rock-salt MgO, Ce dopant on a Mg site, charge state +2 / r2SCAN + T-matrix (remark: not checked against measurements; the defect's scattering is probably a little low; a weak resonance can come from the cell's size) / resonant frequency of phonon–defect scattering: 4.0 THz
diamond (C), Sb on a lattice site, charge state +1 / HSE06 (partly with r2SCAN force constants) + T-matrix (remark: not checked against measurements; from a small supercell, whose images affect the defect strongly) / resonant frequency of phonon–defect scattering: 6.6 THz
cubic AsB, N interstitial, charge state -1 / r2SCAN + T-matrix (remark: not checked against measurements; rough, as an atom is too loosely held to be harmonic) / resonant frequency of phonon–defect scattering: 1.8 THz
beta-CSi, Ni interstitial, uncharged / PBEsol (partly with r2SCAN force constants) + T-matrix (remark: not checked against measurements) / resonant frequency of phonon–defect scattering: 4.9 THz
zinc-blende AsIn, Fe dopant on an In site, charge state 0, 5 unpaired spins / r2SCAN + T-matrix (remark: not checked against measurements; leaves out scattering by the defect's spin or reorientation; the host's gap nearly or wholly closes in this functional) / resonant frequency of phonon–defect scattering: 2.4 THz
cubic AlP, Si dopant on an Al site, charge state +1 / PBEsol (partly with r2SCAN force constants) + T-matrix (remark: not checked against measurements; the defect's scattering is probably a little low; a weak resonance can come from the cell's size) / resonant frequency of phonon–defect scattering: 5.9 THz
BN [No. 216], Zr dopant on a B site, charge state +1 / PBEsol (partly with r2SCAN force constants) + T-matrix (remark: not checked against measurements; the defect's scattering is probably a little low; a weak resonance can come from the cell's size; from a small supercell, whose images affect the defect strongly) / resonant frequency of phonon–defect scattering: 4.4 THz
monoclinic Ga2O3, Zr dopant on a Ga site, octahedral Ga site, +1 charge state / PBEsol (partly with r2SCAN force constants) + T-matrix (remark: not checked against measurements; the defect's scattering is probably a little low; a weak resonance can come from the cell's size) / resonant frequency of phonon–defect scattering: 2.6 THz
diamond-cubic Ge [Fd-3m], B on Ge's site, charge -1 / HSE06 (partly with r2SCAN force constants) + T-matrix (remark: not checked against measurements; from a small supercell, whose images affect the defect strongly) / resonant frequency of phonon–defect scattering: 3.9 THz
zinc-blende GaAs [F-43m], B on Ga's site, neutral / r2SCAN + T-matrix (remark: not checked against measurements) / resonant frequency of phonon–defect scattering: 3.7 THz
wurtzite AlN, As dopant on an Al site, uncharged / HSE06 (partly with r2SCAN force constants) + T-matrix (remark: not checked against measurements) / resonant frequency of phonon–defect scattering: 3.4 THz
wurtzite GaN, B dopant on a Ga site, uncharged / r2SCAN + T-matrix (remark: not checked against measurements) / resonant frequency of phonon–defect scattering: 7.7 THz